Formula; Symmetry; Theory; Result
BaSrPd4Ge2; P-6m2; r²SCAN; worst-axis ρ0λ 249 ×10⁻¹⁶ Ω m²
cesium potassium calcium bromide Cs3K3CaBr8; #166; r2SCAN+rVV10 shifted to the HSE06 gap; "no(589 nm) 1.63; refractive index nc at 589 nm 1.64"
Pb4FeSb6S14; #14; r²SCAN; "electron density-of-states effective mass 1.2 mₑ; effective DOS Nc (T = 300 K) 3.2e+19 per cm³; spacing of the two lowest conduction bands in the spin channel of the CBM 0.00 eV; effective mass of a hole (m*h) 11 mₑ; mh* (DOS) 7.8 mₑ; effective density of states for holes at room temperature 5.5e+20 per cm³"
La-Au-Zn compound La6AuZn5; #71; r²SCAN; "lightness in the CIE L*a*b* color space 83; CIELAB a* (+ red, − green) -5; b* value 1; C*ab 5"